First-principles data

When Y2O3 (Ia-3) is measured, the Debye temperature is 460 K (approximate). When Y2O3 (cubic, Ia-3) is measured, the Poisson's ratio is 0.292 (polycrystal, 298 K, resonance), the longitudinal speed of sound is 6.66 km/s (polycrystal, 298 K, resonance) and the transverse speed of sound is 3.609 km/s (polycrystal, 298 K, resonance). At the DFT (PBEsol) level, hexagonal Y2O3 in P-3m1 shows an elastic constant C33 of 182.4 GPa, an elastic constant C44 of 87.57 GPa, a Poisson's ratio (Hill average) of 0.347, a longitudinal speed of sound in a polycrystal of 6.234 km/s, a transverse speed of sound in a polycrystal of 3.014 km/s and an elastic Debye temperature of 426.2 K.
According to r2SCAN meta-GGA, Ti2MnRh2AuGa2 in P-4m2 (on the lattice of Ti2MnRh2CuGa2) has an elastic constant C33 of 322.5 GPa, an elastic constant C44 of 123.5 GPa, a Poisson's ratio (Hill average) of 0.346, a longitudinal speed of sound in a polycrystal of 5.845 km/s, a transverse speed of sound in a polycrystal of 2.839 km/s and an elastic Debye temperature of 399.3 K.